First-principles data

At the SevenNet-0 (machine-learned potential) level, Sc2InN (R-3m) shows a lowest optical-branch frequency at the BZ center (negative for an imaginary mode) of 79.34 cm^-1.

At the r2SCAN+D3(BJ) level, TaMoS2Se2 (R3m) shows a cell length a of 3.315 Å, a lattice parameter c of 37.32 Å, a crystallographic density Dx of 6.997 g cm⁻³ and an average nearest-neighbor distance ⟨dNN⟩ of 2.477 Å.

At the HSE06 level, GeSe2 (I-42d) shows a cell volume per atom of 28.7 Å3/atom.

At the PET-OMat-S (machine-learned potential) level, WB4 (Immm) (+2.25% [100]/[010] shear strain) shows a strain energy Es of 3.343 meV/atom and a τ of 5.499 GPa.